Computed values

HSE predicts that N occupying the oxygen site in amorphous 1:1:4 In-Ga-Zn oxide (O site with original O–Zn bond lengths of 1.99, 2.03, 2.04 and 2.09 Å, EF at the CBM, referenced to ½N₂ and ½O₂) (remark: a learned potential made the glass; not checked against measurements, and a related check on crystals missed; one site in one model) has an energy required to form the defect in charge state +1 of 5.58 eV and an energy required to form the defect in charge state -1 of 3.58 eV.
RPBE//rev-vdW-DF2 predicts that I-precovered Rh(111) (3.0 I per nm²) with adsorbed CHC (lateral cell area: 1.01 nm²) (remark: the same calculation in rev-vdW-DF2 missed its lab check on clean surfaces) has an E_f (vs. CH₄(g), H₂(g)) of 3.37 eV and a shift in adsorption energy vs. the clean surface (positive if weaker) of 0.16 eV.
RPBE//rev-vdW-DF2 predicts that NiCp adsorbed on Ni-terminated δ-Ni2Si(100) (axes b < a < c) (remark: the same calculation in rev-vdW-DF2 missed its lab check) has an E_f [reference phases: Ni(s), CH₄(g), H₂(g)] of 5.76 eV.
DD-PBE0 gives self-trapped holes (a peroxide at charge +2) in amorphous In-Ga-Zn oxide (In:Ga:Zn = 5:1:6) (on atoms within a few Å of an O site at the top of the valence band, originally bonded to Zn at 1.96 Å, Zn at 1.98 Å, Zn at 2.00 Å, In at 2.15 Å, Fermi level at the conduction band minimum, against the perfect film) (remark: a learned potential made the glass; not checked against measurements, and a related check on crystals missed; a single hole may be bound too weakly; one site in one model; includes a lasting rearrangement of the glass; a lower form of another sort isn't counted) an energy required to form the defect in charge state +1 of 2.37 eV.
rev-vdW-DF2 gives adsorbed Mo(NH₂)(HI) on β-phase Mo₂N(001) with a mixed Mo–N termination (remark: this method missed its lab check) a formation energy referenced to solid Mo and gas-phase HI, NH₃ and H₂ of -0.45 eV.
RPBE//rev-vdW-DF2 predicts that [Mo(cyclo-CCHCHCHCHCH)(C₆H₆)] adsorbed on the (111) surface of molybdenum (remark: the same calculation in rev-vdW-DF2 missed its lab check) has an E_f [reference phases: Mo(s), CH₄(g), H₂(g)] of 13.67 eV.
r²SCAN predicts that interstitial O in amorphous In-Zn oxide (In:Zn = 1:5) (at a site where it rests at charge 0 as a peroxide ion, with O bonded to In at 2.16 Å, In at 2.21 Å, and O bonded to Zn at 1.97 Å, Zn at 2.00 Å, Fermi level at the conduction band minimum, against ½O2) (remark: a learned potential made the glass; not checked against measurements, and a related check on crystals missed; a single hole may be bound too weakly; one site in one model; a lower form of another sort isn't counted) has an energy required to form the defect in charge state -1 of 0.04 eV.
RPBE on r²SCAN geometries predicts that ruthenium vacancy defect in the amorphous phase of Ru₇₂B₂₈ (averaged over the different sites) (remark: not checked against measurements; a learned potential made the glass; sites were chosen for an easy hop of the host's atom) has an E_form with bulk Ru as the reference of 1.38 eV.